DFT results

When GaIn₂NAs₂ (space group P3m1, trigonal) is calculated with rev-vdW-DF2, the DOS near EF (about ±0.2 eV) is 0.116 states/eV per atom.